Simulation summary

[BEEF-vdW on rev-vdW-DF2 geometries] bare Cu(100) substrate, ordered monolayer of the phosphonic acid C12H27O3P (R-PO(OH)2 → RPO3H* + ½ H2, R = dodecyl), molecular coverage 5.26 nm⁻², 2 per periodic cell (remark: not checked against measurements; a proton has passed between the heads, so the equation gives their average form): reaction energy per molecule relative to the uncoated surface and gas-phase molecules (negative = favorable) = -1.90 eV